Calculated properties

When Rh₃PtB₂ in No. 6 is calculated with r2SCAN meta-GGA, the elastic constant (C44) is 52.8 GPa, the elastic constant (C55) is 62.8 GPa, the elastic constant (C66) is 138 GPa, the elastic constant (C15) is -1.7 GPa, the elastic constant (C25) is -4.4 GPa and the elastic constant (C35) is 0.7 GPa.

When Sr₂Pd(OH)₈ in No. 14 is calculated with r2SCAN meta-GGA, the electron density of states mass is 6.3 m_e, the effective density of conduction states at 300 K is 3.9e+20 per cm³, the distance to the next conduction band is 0.00 eV, the hole mass is 13 m_e, the hole density of states mass is 17 m_e and the effective density of valence states at 300 K is 1.7e+21 per cm³.